elemental silicon (Si) in Fd-3m, Si recoil, bonded to 4 Si, 144-atom cell at 0 K, kicked about 3° off [110], 37° from pointing at a bonded neighbour, on a line that passes 0.2 Å from the Si atom 3.8 Å ahead, one trajectory after a recoil of 14.3 eV | r²SCAN molecular dynamics (remark: from the last frame, without relaxing) | number of surviving Si vacancies 1 | number of displaced atoms remaining (interstitial, off-site or antisite) 1 | number of same-species replacements 1 | final displacement of the primary knock-on atom 4.7 angstrom